* Ir2TbSi2 in I4/mmm: PBEsol magnetization M 1.19 Bohr magnetons per atom
* PoHgSe2 in C2/m, two-dimensional crystal, layer count 4: rVV10 energy of cleavage 0.60 J m-2
* ReNaF6 in Fm-3m: LDA D(E) averaged from about 0.2 eV below to about 0.2 eV above E_F 0.961 states/eV per atom, spin polarisation near the Fermi level 100 %, largest on-site spin moment 1.436 μB
* Rb3HCl2 in P-3m1, (11-20) surface, 9.0 Å film: HSE06 distance between the top and bottom atomic planes of the slab 7.008 angstrom, minimum nearest-neighbour distance 2.824 angstrom